Calculated properties

Within r²SCAN, a tetragonal Zn₂RuY(1 0 0) slab [#139] (8.0 Å slab) is found to have a surface energy γ of 1.4 J/m2.
a cubic AlNiRuNb(1 1 0) slab [#216] (6.4 Å slab) was studied in HSE (remark: doubtful: it includes the strain energy of another functional's geometry), where its surface energy γ equals 2.0 J/m2.
a monoclinic Zn₂Mg₃Sr₄(1 1 0) slab [#12] (4.3 Å slab) was studied in r2SCAN+rVV10, where its surface energy γ equals 0.7 J/m2.
Within BEEF-vdW, the (10-10) surface of Mg3RhCu2 [P-3m1] (11.4 Å film) (remark: doubtful: it includes the strain energy of another functional's geometry) is found to have a surface energy γ of 1.2 J/m2.
The (0001) surface of TaCo3 [P63/mmc] (10.3 Å film) was studied in HSE (remark: doubtful: it includes the strain energy of another functional's geometry), where its surface energy γ equals 0.5 J/m2.
a trigonal Cu₂CaBaSi₂(112̄0) slab [#164] (4.1 Å slab) was studied in r²SCAN, where its surface energy γ equals 1.0 J/m2.
an orthorhombic CoMoNbTi(1 0 0) slab [#44] (8.0 Å slab) was studied in MACE-MPA-0 (machine-learned potential), where its surface energy γ equals 2.4 J/m2.
Within HSE, a (0 1 0)-oriented surface of orthorhombic germanium disulphide (GeS₂) [#43] (15.0 Å slab) is found to have a surface energy γ of 0.3 J/m2.
Within HISS, the (101) surface of Ca4PtAu [P4/mmm] (16.2 Å film) (remark: doubtful: it includes the strain energy of another functional's geometry) is found to have a surface energy γ of 0.4 J/m2.
Within HSE, a hexagonal GaTi₄C₂S(112̄0) slab [#187] (4.7 Å slab) (remark: doubtful: it includes the strain energy of another functional's geometry) is found to have a surface energy γ of 2.5 J/m2.
a tetragonal CrW₄Ta₃(1 1 0) slab [#123] (8.9 Å slab) was studied in GGA-PBEsol, where its surface energy γ equals 3.1 J/m2.
Within GGA-PBEsol, a monoclinic VNbO₅(0 1 0) slab [#11] (3.7 Å slab) is found to have a surface energy γ of 0.5 J/m2.
Within EAM (force field), the (11-20) surface of Pt2PdNi3 [P3m1] (6.7 Å film) is found to have a surface energy γ of 2.1 J/m2.
a monoclinic BiRuAs(0 1 0) slab [#14] (12.9 Å slab) was studied in HSE (remark: doubtful: it includes the strain energy of another functional's geometry), where its surface energy γ equals 0.8 J/m2.
a monoclinic NbTa₂Sc₃C₆(0 1 0) slab [#12] (4.8 Å slab) was studied in SevenNet-l3i5 (machine-learned potential), where its surface energy γ equals 2.9 J/m2.
Within r2SCAN+SOC, a (101̄1)-oriented surface of rhombohedral hexalithium uranate (Li₆UO₆) [#166] (10.3 Å slab) is found to have a surface energy γ of 0.5 J/m2.
an orthorhombic In₂PdCa(0 0 1) slab [#63] (7.7 Å slab) was studied in HSE03 (remark: doubtful: it includes the strain energy of another functional's geometry), where its surface energy γ equals 1.1 J/m2.
Within HSE, a monoclinic CdMg₂Se₃(0 1 0) slab [#9] (12.7 Å slab) is found to have a surface energy γ of 0.4 J/m2.
Within PET-OMat-S (machine-learned potential), a rhombohedral Al₃GaInP₅(112̄0) slab [#160] (7.8 Å slab) is found to have a surface energy γ of 0.7 J/m2.
Within GGA-PBEsol, the (010) surface of Y6Bi5Te [C2/m] (6.6 Å film) is found to have a surface energy γ of 1.1 J/m2.
The (11-20) surface of LuSF [R-3m] (7.8 Å film) was studied in MS-PBEl (remark: doubtful: it includes the strain energy of another functional's geometry), where its surface energy γ equals 0.7 J/m2.
The (010) surface of Ti5Sb [Cmmm] (19.5 Å film) was studied in HSE (remark: doubtful: it includes the strain energy of another functional's geometry), where its surface energy γ equals 2.3 J/m2.
Within optB88-vdW, a monoclinic AlPt₆Y₂(0 0 1) slab [#12] (12.0 Å slab) (remark: doubtful: it includes the strain energy of another functional's geometry) is found to have a surface energy γ of 1.1 J/m2.
Within r2SCAN+SOC, a monoclinic Pd₆Pt₂Nb(1 0 0) slab [#12] (11.1 Å slab) is found to have a surface energy γ of 1.8 J/m2.
Within vdW-DF3-opt1, a tetragonal ZnY₅(1 1 0) slab [#123] (10.0 Å slab) (remark: doubtful: it includes the strain energy of another functional's geometry) is found to have a surface energy γ of 1.1 J/m2.
The (100) surface of Sc3FeC4 [Immm] (5.0 Å film) was studied in r2SCAN+rVV10 (remark: doubtful: it includes the strain energy of another functional's geometry), where its surface energy γ equals 2.5 J/m2.
a rhombohedral Al₇Ta₆(101̄1) slab [#166] (8.7 Å slab) was studied in EAM (force field), where its surface energy γ equals 1.5 J/m2.
Within r²SCAN, a monoclinic In₂B₂As₃Sb(0 1 0) slab [#8] (7.4 Å slab) is found to have a surface energy γ of 0.3 J/m2.
a tetragonal Zn₅Cu₄(1 1 0) slab [#139] (11.2 Å slab) was studied in r2SCAN+D4 (remark: doubtful: it includes the strain energy of another functional's geometry), where its surface energy γ equals 1.5 J/m2.
a monoclinic Au₂Ni₄Si₇(0 0 1) slab [#12] (22.4 Å slab) was studied in r2SCAN+SOC (remark: doubtful: it includes the strain energy of another functional's geometry), where its surface energy γ equals 2.0 J/m2.
a trigonal ZnPd₂Ba₆(112̄0) slab [#162] (15.7 Å slab) was studied in MACE-MPA-0 (machine-learned potential), where its surface energy γ equals 0.3 J/m2.
Within HSE, a hexagonal Nb₄GeC₂Sb(112̄0) slab [#187] (4.9 Å slab) (remark: doubtful: it includes the strain energy of another functional's geometry) is found to have a surface energy γ of 2.1 J/m2.